First-principles data

- rhombohedral MgCaSbI (R-3m, #166): HSE12+SOC electron effective mass 0.35 m_e